ordered Mg0.4Cd0.6S (space group R-3m, rhombohedral), biaxially strained by +2% in the (10-10) plane | SCAN0 | theoretical smallest direct gap: 3.304 eV
Sr2Sc2O5 (space group C2/m, monoclinic), at p = 10 GPa | GW (G0W0 from r2SCAN) | theoretical smallest direct gap: 5.347 eV
MgZn2S2Te (space group Imm2, orthorhombic), uniaxially strained by -1.6% along [100] | DFT-HSE06 | theoretical smallest direct gap: 2.172 eV
LiRbS (space group P4_2/mmc, tetragonal) | GW (G0W0 from HSE06) | theoretical smallest direct gap: 3.811 eV
CdSnP2 chalcopyrite | DFT-HSE06 | theoretical smallest direct gap: 1.178 eV [experimental value: band gap 1.17 eV (chalcopyrite)]
Na2YBiTe4 (space group P2/m, monoclinic) | DFT-HSE06 | theoretical smallest direct gap: 2.094 eV
ordered Mg0.25Zn0.75S0.5Te0.5 (space group C2, monoclinic), uniaxial strain ∥ [100]: +1.6%, transverse dimensions constant | evGW0@r2SCAN | theoretical smallest direct gap: 3.005 eV
AgCu2AsTe4 (space group I-42m, tetragonal), biaxially strained by +1.6% in the (001) plane, cell otherwise fixed | DFT-HSE06 (remark: doubtful) | theoretical smallest direct gap: 0.249 eV
pyrite PtN2 | HISS+SOC | theoretical smallest direct gap: 3.762 eV
Cd3Be3Se5Te (space group P3m1, trigonal) | DFT-HSE06 | theoretical smallest direct gap: 1.965 eV
CaAg2SiS4 (space group I-42m) | DFT-HSE06 | theoretical smallest direct gap: 3.166 eV
ordered Sn0.75Ge0.25O2 (space group P-4m2, tetragonal), biaxially strained by -2% in the (110) plane | DFT-PBEsol | theoretical smallest direct gap: 1.625 eV